First-principles data

indium zinc oxide (amorphous, 2 In per 1 Zn), H atom (of a hydroxyl; nearest O at 1.018 and 1.58 Å; its O has In at 2.13 Å (which has 5 O), Zn at 2.25 Å (4 O), In at 2.28 Å (6 O)) at interstitial H (charge +1; as a hydroxyl; nearest metals In at 2.5 Å, In at 2.6 Å, Zn at 2.7 Å, In at 2.8 Å and Zn at 2.9 Å) | r²SCAN (remark: such values missed their lab check, which had only other elements; a learned potential made the glass) | nuclear quadrupole coupling constant C_Q of ²H: 0.152 MHz | EFG asymmetry parameter η: 0.11
amorphous In-Ga-Zn oxide (In:Ga:Zn = 3:2:1), H atom (neighbours Zn at 1.71 Å (which has 4 O), Zn at 1.76 Å (4 O); nearest O at 2.55 and 2.62 Å) at an O vacancy with one H 2.9 Å away (charge -1; as H on metal; the missing O was bonded to 1 In, 1 Ga and 2 Zn; the metals nearest to the vacant site are Ga at 1.7 Å, In at 1.9 Å, Zn at 2.2 Å, Zn at 2.3 Å and In at 3.6 Å) | LAK on r²SCAN geometries (remark: such values missed their lab check, which had only other elements; a learned potential made the glass; it may ionize in a larger cell; metals trap two of the electrons, and in HSE06 such forms are almost never as stable as charge +1) | nuclear quadrupole coupling constant C_Q of ²H: 0.063 MHz | EFG asymmetry parameter η: 0.14